First-principles data

revTPSS predicts that a neutral Si vacancy (site 1 of 4) in HfTi3Si4 [Pm] (32-atom cell, from the pure elements) (remark: doubtful: it includes the strain energy of another functional's geometry) has an E_form of 3.12 eV.